Q: What does PBE+D3(BJ) give for moncheite (platinum ditelluride)?
A: The stiffness matrix element C33 is 77.92 GPa, the stiffness matrix element C44 is 47.38 GPa, the Poisson's ratio ν_H in the Hill approximation is 0.254, the polycrystalline longitudinal elastic wave velocity v_l is 3.527 km/s, the v_t (polycrystal) is 2.025 km/s and the Debye temperature from elastic constants is 232.2 K.

Task: estimate the DFT-r2SCAN result for TiHf₂NbC₄ (C2/m).
Answer: unit cell dimension a 10.62 Å, b 3.200 Å, lattice parameter c 5.538 Å, ρ 9.783 g/cm³, average nearest-neighbour interatomic distance 2.240 Å and angle between the a and c axes of the conventional cell 100.0 deg

Task: estimate the DFT-PBEsol result for Hf₃TiO₈ (Amm2) (remark: doubtful).
Answer: conduction-band effective mass 1.41 m₀

Q: What does rSCAN give for VNbC₂ (P6̄m2) (remark: doubtful: it includes the strain energy of another functional's geometry)?
A: The formation energy is -0.5 eV per atom.

Q: What does DFT-PBE give for Mn₆FeNi₇ (P4/mmm)?
A: The mean atomic volume is 12 Å³/atom.

Task: estimate the DFT-PBE result for ScNbVMo (Pm).
Answer: average DOS within approximately ±0.2 eV of the Fermi level 1.284 states/eV per atom and mean magnitude of the group velocity on the Fermi surface 2.773 10⁵ m/s

Q: What does r2SCAN+D3(BJ) give for a 2D sheet of NdLaTe₆?
A: The largest atomic spin magnetic moment is 3.141 Bohr magnetons.

Q: What does DFT-PBE give for a 2D sheet of MoHfS₄?
A: The calculated bandgap energy is 0.0 eV.

Task: estimate the DFT-PBE result for cesium manganese triiodide (CsMnI₃) (P6₃/mmc) (remark: doubtful).
Answer: conduction-band effective mass 2.05 m₀

Task: estimate the DFT-PBE result for fluorite-type CoSi2 (Fm-3m).
Answer: average DOS within approximately ±0.2 eV of the Fermi level 0.356 states/eV per atom, mean magnitude of the group velocity on the Fermi surface 7.241 10⁵ m/s and total energy with respect to the Cmce structure -16.25 meV per atom

Q: What does DFT-PBEsol give for AuCuSn₂ (P3̄1m) (under uniaxial strain of +2.4% in the [11̄00] direction)?
A: The average DOS within approximately ±0.4 eV of the Fermi level is 0.344 states/eV per atom, the ΔE vs. the undeformed cell is 2.112 meV per atom and the σ (uniaxial, tension positive) is 1.313 GPa.

Q: What does DFT-PBE give for a sheet of Mg2SnBr6 (+0.8% biaxial strain in its plane)?
A: The ΔE vs. the undeformed cell is 0.642 meV per atom and the mean in-plane stress (σ_xx + σ_yy)/2 (negative in compression) is 0.263 N/m.

Task: estimate the DFT-PBE result for HfZr₂SnO₈ (Pmm2).
Answer: conduction-band effective mass 0.46 m₀

Q: What does DFT-PBE give for Ti₅Nb₂N₇ (C2/m) (ε_biax = +1.5% in the (010) plane)?
A: The average DOS within approximately ±0.4 eV of the Fermi level is 0.456 states/eV per atom, the ΔE vs. the undeformed cell is 7.617 meV per atom and the avg. in-plane stress (+ = tension) is 7.999 GPa.

Q: What does PBE+D3(BJ) give for In2SeS (P3m1)?
A: The mean atomic volume is 28 Å³/atom.

Q: What does DFT-PBE give for MgZn₃Cd₂O₆ (Cm) (ε_biax = +1% in the (100) plane)?
A: The conduction-band effective mass is 0.13 m₀.